Simulation summary

aluminum and scandium co-doped monoclinic HfO$_{2}$ (P21/c) on 3.12% and 3.12% of cation sites respectively, with 1.56% of O sites vacant for charge compensation, unstressed, disorder represented by a single Hf$_{30}$AlScO$_{63}$ quasirandom cell by HSE06 on r2SCAN+rVV10 geometries (remark: not checked against measurements) → energy relative to the polar Pca21 phase -69.4 meV per formula unit
gas-phase reaction WOCl3 → WOCl2 + Cl by rev-vdW-DF2//PBE0-D3(BJ) (remark: a ground state's spin is unsure) → reaction enthalpy at 298 K 382.9 kJ/mol
the reaction IrCl3* + Si(CH3)3* → IrCl2* + SiCl(CH3)3* on Ir(111) by RPBE//rev-vdW-DF2 (remark: this method puts whole depositions too far uphill; a bond is so stretched that an adsorbate may be little more than its pieces) → reaction energy (each species adsorbed separately) -0.01 eV
fully strained Al$_{0.25}$Ga$_{0.75}$N epilayer on GaN(0001), N atom (bonded to 1 Al at 1.91 Å and 3 Ga at 1.95 to 1.96 Å; 3.9 Å from the defect's centre; 3.5 Å into the Al0.25Ga0.75N from the interface at the Ga face (0001) of GaN) at interstitial H (charge -1; 2.3 Å into the Al0.25Ga0.75N from the interface at the Ga face (0001) of GaN) in a stack by r2SCAN ΔSCF on HSE06 geometries (remark: atoms' shifts narrowly missed their lab check; one small model of the interface; the alloy is an ordered stand-in) → core-level N 1s binding-energy shift (relative to the same atom without the defect) -0.28 eV
second saddle point along the reaction path for Ge–O bond rupture by HCl in water-solvated Ge(OH)$_{3}$-OGeH$_{3}$ (cluster model for GeO$_{2}$), 3 further explicit waters, etchant at 1 mol/L, its parts already together, associative path; at this point: Ge-O breaks by ωB97M-V/SMD//B3LYP-D4 → Ge-O Wiberg bond order (bond to the leaving group) 0.17, intrinsic atomic orbital charge on the central Ge 1.60 e, intrinsic atomic orbital charge on the leaving O -0.84 e
OH-covered m-HfO$_{2}$($\bar{1}$11) (terminal hydroxyls: 2.3 nm⁻², bridging hydroxyls: 2.3 nm⁻²), reaction Hf(NMe2)4 → Hf(NMe2)3* + NMe2* (with further changes of bonds; Hf(NMe2)4 = tetrakis(dimethylamido)hafnium), simulation cell cross-section 1.31 nm² by optB88-vdW//r2SCAN+rVV10 (remark: not checked against measurements; other bonds change too) → reaction energy (from the separated reactants to the adsorbed products, with the surface annealed) -4.10 eV
α-cristobalite SiO2(101) with 4.9 single silanols per nm², etch step (*O)3Si(CF3) + HCl(g) → (*O)2SiCl(CF3) + *OH (HCl breaking the Si-O back bond), 1.63 nm² cell by transition-state theory on HSE06-D3(BJ)//r2SCAN+rVV10 with a ωB97M-V cluster correction (remark: r2SCAN+rVV10 missed its lab check on barriers) → log10 of the rate of crossing the barrier in s⁻¹ (from the gas at 1 Torr, per free site, 25 °C) -21.3, log10 of the rate of crossing the barrier in s⁻¹ (from the gas at 1 Torr, per free site, 250 °C) -11.3, log10 of the rate of crossing the barrier in s⁻¹ (from the gas at 1 Torr, per free site, 600 °C) -5.9, log10 of the rate constant of crossing the barrier in s⁻¹ (from the adsorbed state, 25 °C) -17.5, log10 of the rate constant of crossing the barrier in s⁻¹ (from the adsorbed state, 250 °C) -5.1, log10 of the rate constant of crossing the barrier in s⁻¹ (from the adsorbed state, 600 °C) 1.5
reaction Rh(CH2CHCH2)3(g) + 3/2 CH3OH(g) → Rh(s) + 3/2 HCHO(g) + 9/2 C2H2(g) + 9/2 H2(g) by ωB97M(2) with measured sublimation enthalpies (remark: the same calculation in ωB97M-V missed its lab check) → reaction enthalpy at 298 K 10.13 eV
amorphous In-Zn oxide (In:Zn = 5:1), O atom (bonded to 4 In; 3.19 Å from the defect) at an O vacancy holding one H (charge -1; as H on metal; the missing O was bonded to 3 In; nearest metals In at 1.9 Å, In at 2.0 Å, In at 2.4 Å, In at 2.7 Å and Zn at 4.0 Å) by DFT (r2SCAN) (remark: such values missed their lab check; a learned potential made the glass; the structure isn't a minimum in HSE06; it may ionize in a larger cell; metals trap two of the electrons, and in HSE06 such forms are almost never as stable as charge +1; the sign means little, as η is near 1) → quadrupole coupling C_Q of ¹⁷O -2.19 MHz, field-gradient asymmetry η 0.96
amorphous Si$_{3}$N$_{4}$ with NH$_{2}$ and NH surface densities of 4.3 and 4.3 nm⁻², respectively, surface Si atom (bonded to 3 N, and to F of the adsorbate; 2.3 Å below the adsorbate-free surface's top heavy atom) beside reacted SiF4 (split into F3Si (on N) and F (on Si)), surface concentration Γ = 0.86 nm⁻² by r2SCAN ΔSCF on r2SCAN+rVV10 geometries (remark: its lab check passed, but had no case like this; one small patch, and a learned potential made the glass; the surface is metastable, as it has a lower form; other products may be lower) → core-level Si 2p3/2 binding energy (from the vacuum level of the adsorbate-free surface, calibrated to one measured line) 105.62 eV, core-level Si 2p3/2 binding-energy shift (relative to the substrate's own line) 0.39 eV, initial-state part of the Si 2p3/2 shift (relative to the substrate's own line) 0.07 eV, final-state (screening) part of the Si 2p3/2 shift (relative to the substrate's own line) 0.32 eV
gas-phase dissociation AlH2(OEt)⁻ → AlH2 + OEt⁻ by ωB97M-V//ωB97X-D3(BJ) (remark: not checked against measurements) → dissociation energy at 0 K 3.42 eV
antipolar o-Hf$_{0.5}$Zr$_{0.5}$O$_{2}$ (001) film (Pbca, freestanding, 4 cation layers thick), pristine surface, alternating planes of hafnium and zirconium, indexed using lattice parameters 10.0, 5.2 and 5.1 Å by r2SCAN+rVV10 (remark: not checked against measurements) → mean bond length in cation layer 1 (counted from the surface, mean of both faces) 2.058 Å, mean bond length in cation layer 2 (counted from the surface, mean of both faces) 2.138 Å
water-solvated [Co(C$_{2}$H$_{3}$O$_{2}$)(OH)(H$_{2}$O)$_{4}$] complex, octahedral, quartet, ligand bound by 1 carboxyl O; ligand, in any protonation state: acetate by B3LYP-D4/C-PCM with no outer waters → highest harmonic wavenumber 3834 cm-1
Si$_{2}$Ta (P6$_{2}$22, no. 180), Cl-on-Si substitution (ClSi) by r2SCAN + defect scattering theory (remark: not checked against measurements) → residual resistivity in the dilute limit (averaged over directions) 45.9 μΩ cm per at.%, residual resistivity in the dilute limit (along a) 48.6 μΩ cm per at.%, residual resistivity in the dilute limit (along c) 40.4 μΩ cm per at.%
reaction Mo(N(CH3)2)4* + O* → Mo(CH3NCH2)(N(CH3)2)3* + OH* on Mo(110) precovered with 4.6 O per nm², cell cross-section 1.75 nm^2 by RPBE//rev-vdW-DF2 (remark: the clean surface's cell may differ in width) → energy of the transition state less that on the clean surface, both relative to the gas 0.67 eV
amorphous InGaZnO_x (In/Ga/Zn molar ratio 4/2/3), Ga atom (neighbours O at 1.82, 1.84, 1.86 and 1.89 Å; nearest metal Ga at 2.94 Å), pristine structure from quench run 6 by LAK ΔSCF on r2SCAN geometries (remark: not checked against measurements; a learned potential made the glass) → core-level Ga 2p binding-energy shift (relative to its element's mean in the defect-free film) 0.12 eV
GaInO$_{4}$Zn (R3m, no. 160), Na-on-Zn substitution (NaZn), ordered structure, charge state -1, phonon-carrier scattering neglected, defect concentration 1×10²⁰ cm⁻³, directionally averaged by r2SCAN + T-matrix and Boltzmann transport (remark: this method missed its lab check on dopants that give free carriers; the defect's scattering is probably a little low; the change in the bonds probably reaches beyond the atoms calculated; the real, disordered material conducts heat much less well) → lattice thermal conductivity at 200 K 38.3 W/(m K), lattice thermal conductivity at 400 K 16.2 W/(m K), lattice thermal conductivity at 600 K 10.4 W/(m K)
pair of neutral Br and Rh atoms in vacuum, lowest state found, referenced to the free atoms by scalar-relativistic LDA (remark: not checked against measurements) → interaction energy (1.5 Å apart) 12.39 eV, interaction energy (1.6 Å apart) 5.758 eV, interaction energy (1.8 Å apart) -1.057 eV, interaction energy (2 Å apart) -3.527 eV, interaction energy (2.2 Å apart) -4.159 eV
a-HfO$_{2}$ on a-Al$_{2}$O$_{3}$, Hf atom (bonded to 6 O at 1.90 to 2.28 Å; 2.0 Å from the defect's centre; 0.4 Å into the amorphous HfO2 from the interface) at an O vacancy (charge +2; 0.5 Å into the amorphous Al2O3 from the interface) in a stack by hybrid DFT (HSE06) (remark: one small model of the interface; includes a wider rearrangement of the stack) → intrinsic-atomic-orbital (IAO) charge of Hf (ground state) 1.54 e
N$_{2}$ adsorbed on H-terminated Ge(100)-(2×1) with one H per dimer atom, adsorbed as the whole molecule, 0.78 per square nanometre by rev-vdW-DF2//r2SCAN+rVV10 (remark: not checked against measurements) → adsorption energy (negative if bound) -0.10 eV
rutile TiO2, (111) film strained 50% of the way to the lattice of WO2, space group C2/c by r2SCAN+rVV10 (remark: not checked against measurements) → share of O in the valence band edge 0.96, share of Ti in the conduction band edge 0.96
clean platinum (111) surface, reaction MoO2Cl2 → MoO2Cl* + Cl* at a full inhibitor layer of ethanol (bound by EtOH → C2H5O* + ½ H2; 4.2 per nm²), less one molecule per cell,, supercell area 1.67 nm², p$_{gas}$ = 10 Pa by transition-state theory on rev-vdW-DF2//r2SCAN+rVV10 (remark: not checked against measurements; a lower path may exist; from a constrained structure, not a true saddle; the product can fall back, so it assumes a further step that takes 1 s; the top may be a constrained point on the way into the layer; with estimated vibrations) → log10 of the net rate per site in s⁻¹, ignoring competing reactions (250 °C) -6.1, log10 of the net rate per site in s⁻¹, ignoring competing reactions (400 °C) -7.7, log10 of the net rate per site in s⁻¹, ignoring competing reactions (550 °C) -8.6
m-phase ZrO$_{2}$ (P21/c) containing aluminum at 12.5% and niobium at 12.5% of all cations, unstressed, disorder represented by a single Zr$_{24}$Al$_{4}$Nb$_{4}$O$_{64}$ quasirandom cell by DFT (r2SCAN) (remark: not checked against measurements) → shortest edge of the pseudocubic cell 5.086 Å, middle edge of the pseudocubic cell 5.101 Å, longest edge of the pseudocubic cell 5.337 Å
amorphous Si2N2O with 1.7 NH2, 3.4 OH and 3.4 NH per nm², reaction NH2* + BuSH → SBu* + NH3 (BuSH = butanethiol), 1.18 nm² cell, gas at 10 Pa by transition-state theory on optB88-vdW//r2SCAN+rVV10 (remark: r2SCAN+rVV10 missed its lab check on sticking probabilities; its edge-sharing tetrahedra may be unusually reactive; one patch of a glass that a learned potential made; the slab has a lower form) → Arrhenius activation energy of the reaction from the adsorbed state (250 °C) 1.20 eV, log10 of the rate constant of the reaction from the adsorbed state in s⁻¹ (250 °C) -0.1, log10 of the reverse rate constant in s⁻¹ (250 °C) 3.6, log10 of the reaction probability per collision (250 °C) -9.9
bulk SnF4 (I4/mmm), etch reaction SnF4(s) + Hhfac(g) → SnF3(hfac)(g) + HF(g) by r2SCAN+rVV10 → overall reaction energy per atom removed 1.90 eV
gas-phase reaction RuO4 + SiH(OSiH3)3 → RuO2(OSi(OSiH3)3)(OH), second reactant: a molecular model of a hydride; surface modeled: silica by transition-state theory with Eckart tunneling on PBE0-D3(BJ)//ωB97X-D3(BJ) (remark: not checked against measurements) → log10 of the rate constant in cm³ molecule⁻¹ s⁻¹ (100 °C, high-pressure limit) -17.5, log10 of the rate constant in cm³ molecule⁻¹ s⁻¹ (200 °C, high-pressure limit) -16.8, log10 of the rate constant in cm³ molecule⁻¹ s⁻¹ (300 °C, high-pressure limit) -16.3, log10 of the rate constant in cm³ molecule⁻¹ s⁻¹ (400 °C, high-pressure limit) -15.9
reaction Ru(EtCp)(dmpd)* + H* → Ru(EtCp)* + Hdmpd* on Ru(0001), Hdmpd: 2,4-dimethyl-1,3-pentadiene, dmpd: 2,4-dimethylpentadienyl by RPBE//rev-vdW-DF2 (remark: an adsorbed state has a lower form, perhaps behind a barrier; the path may rise further; only an estimate, as no saddle converged) → activation barrier from the separately adsorbed reactants 1.49 eV
substitutional N at the O site in a-InGaZnO with In:Ga:Zn = 3:1:2, at an O site with original In–O bond lengths of 2.03, 2.05 and 2.08 Å, E$_{F}$ at the CBM, referenced to ½N$_{2}$ and ½O$_{2}$ by DFT (r2SCAN) (remark: a learned potential made the glass; not checked against measurements, and a related check on crystals missed; one site in one model; in a larger cell the conduction band may take its electrons) → formation energy (charge -1) 4.76 eV
the gas-phase dissociation InOBr⁺ (rearranged) → InBr + O⁺ by ωB97M-V//ωB97X-D3(BJ) (remark: not checked against measurements) → dissociation energy at 0 K 7.36 eV
Al on Ta's site in amorphous Ru50Ta50, mean over sites by PBEsol on r2SCAN geometries (remark: not checked against measurements; a learned potential made the glass; only 2 sites gave a value) → substitution energy (against bulk Al and bulk Ta) -0.18 eV
polar orthorhombic (space group No. 29) ZrO$_{2}$ with Ce on 6.25% of cation sites, the dopants arranged to fill adjacent cation planes normal to c in turn, no external stress, supercell composition Zr$_{30}$Ce$_{2}$O$_{64}$ by DFT (PBEsol) (remark: not checked against measurements) → Hill bulk modulus 205 GPa, Hill shear modulus 99 GPa
gas-phase reaction Sc(Me-amd)3 → Sc(CH3NC(CH3)NCH2)(Me-amd)2 + H, Me-amd: N,N'-dimethylacetamidinate by optB88-vdW//PBE0-D3(BJ) (remark: not checked against measurements) → reaction enthalpy at 298 K 338.6 kJ/mol